Calculated properties

Formula  Case  Method  Remark  ⁶⁷Zn quadrupole coupling C_Q (eQV_zz/h) [MHz]
a-GaZnO (Ga:Zn = 1:5)  Zn atom (bonded to 4 O; 3.26 Å from the defect) at an O vacancy (charge 0; the missing O was bonded to 4 Zn; nearest metals Zn at 1.6 Å, Zn at 1.7 Å, Zn at 1.7 Å, Zn at 2.0 Å and Zn at 3.1 Å)  LAK on r²SCAN geometries  such values missed their lab check; a learned potential made the glass  28.9
a-InZnO (In:Zn = 1:3)  Zn atom (bonded to 4 O; 3.13 Å from the defect) at interstitial H (charge -1; as H on metal; nearest metals Zn at 1.5 Å, Zn at 1.8 Å, Zn at 2.1 Å, Zn at 2.7 Å and Zn at 3.1 Å)  HSE06 on r²SCAN geometries  such values missed their lab check; a learned potential made the glass; usually not the lowest form at this charge  -15.6